Simulation summary

| compound | space group | system | theory | remark | result |
|---|---|---|---|---|---|
| GdVO4 | #141 | Sr_{Gd} defect, 1 in 6 | DFT (r2SCAN) | - | net magnetic moment of the simulation cell (spin only) 34 μB; largest local spin magnetic moment μ_spin 6.935 μB |
| TiNbMoS6 | - | sheet | WC | - | work function Φ 6.10 eV |
| MnCoNi6 | #12 | neutral H_{i} defect, 32-atom cell, from the pure elements | DFT (LDA) | doubtful: it includes the strain energy of another functional's geometry | E_form -0.62 eV |
| NbMoRuC | P-6m2 | (11-20) surface, 4.5 Å film | DFT-PBEsol | - | work function Φ 4.04 eV |
| PbSnS2 | - | (10-10)-oriented slab, about 8 Å thick ({211} on the underlying cubic axes) | DFT (r2SCAN) | - | computed E_g 0.44 eV |
| HfCoSi | #129 | neutral V_{Hf} defect, 24-atom cell, from the pure elements | DFT (r2SCAN) | - | E_form 4.16 eV |
| Rb2PdF6 | #225 | (111) face, 9.9 Å film | rev-vdW-DF2 | - | CBM depth below vacuum 4.39 eV |
| MgZn7S5Se3 | #8 | neutral V_{Zn} defect (site 7 of 7), 32-atom cell | hybrid DFT (HSE06) | doubtful: the run may have ended in a false, metastable or unconverged electronic or spin state | computed widest band gap in the vicinity of the Fermi level 1.925 eV; computed electronic gap between occupied and empty levels 0.689 eV |
| Sr2SnO4 | #64 | Na_{Sr} defect, 1 in 8 | PET-OMat-S (machine-learned potential) | - | energy of substitution 3.99 eV |
| Y6GeP2Se3 | P-1 | neutral Se vacancy (site 1 of 2), 36-atom cell | HSE12 | - | electronic DOS in a window of about ±0.4 eV centered on the Fermi energy 0.250 states/eV per atom |
| Sr3Au2Sn | #123 | (101) face, 14.4 Å film | DFT-PBEsol | doubtful | electronic DOS in a window of about ±0.2 eV centered on the Fermi energy 0.594 states/eV per atom |
| Sr2Pd4P3 | I-4m2 | - | DFT-PBEsol | - | bulk modulus B 112 GPa |
| La3GeS2 | #71 | (100) face, 8.5 Å film | r2SCAN+rVV10 | - | work function Φ 2.74 eV |
| Sr2CaIn2As4 | #12 | (110) face, 8.1 Å film | hybrid DFT (HSE06) | - | computed E_g 0.57 eV |
| IrPb | #63 | - | SCAN | - | electronic DOS in a window of about ±0.4 eV centered on the Fermi energy 0.562 states/eV per atom |
| Mg2CdSn3O6 | #1 | N_{O} defect (site 2 of 3), 1 in 12 | r2SCAN+rVV10 | - | net magnetic moment of the simulation cell (spin only) 1 μB; largest local spin magnetic moment μ_spin 0.302 μB |
| Rh3Te8 | #148 | - | hybrid DFT (HSE06) | - | electronic DOS in a window of about ±0.4 eV centered on the Fermi energy 0.264 states/eV per atom |
| MoN | #156 | Pb_{Mo} defect, 1 in 18 | DFT (r2SCAN) | - | energy of substitution 4.55 eV |
| Hf3Si2 | #127 | Ga_{Si} defect, 1 in 12 | hybrid DFT (HSE06) | - | electronic DOS in a window of about ±0.4 eV centered on the Fermi energy 0.527 states/eV per atom |
| Mg2In3MnS8 | #166 | Ca_{Mg} defect, 1 in 4 | DFT (r2SCAN) | - | lattice constant a 7.669 Å; unit cell dimension c 18.40 Å; avg. dopant–NN distance (4 neighbors) 2.628 Å; relative change in mean atomic volume 2.587 % |
| InGaAl2P4 | #38 | neutral In_{i} defect, 32-atom cell | hybrid DFT (HSE06) | - | computed widest band gap in the vicinity of the Fermi level 1.248 eV; computed electronic gap between occupied and empty levels 0.000 eV |
| Hf4TiSSe9 | #8 | two-dimensional (2D) nanosheet, 1 layer | vdW-DF3-opt1 | - | E_vac − E_VBM 5.67 eV |
| PtNi8 | I4/mmm | - | PBEsol+DMFT | - | maximum dynamically screened moment of a d shell in the paramagnetic state 0.330 μB; max. instantaneous d moment 1.046 μB; QP mass enhancement 2.151 |
| Y8Ge5S | #82 | neutral V_{Y} defect (3-fold site), 28-atom cell, from the pure elements | SevenNet-l3i5 (machine-learned potential) | - | E_form 1.99 eV |